Computed values

compound	space group	system	method	result
LiTeBr4 (010)	Cccm	-	r2SCAN+rVV10	work function 5.48 eV
Al2SiTe	C2/m	neutral Te vacancy, Te-rich	r2SCAN meta-GGA	formation energy 3.26 eV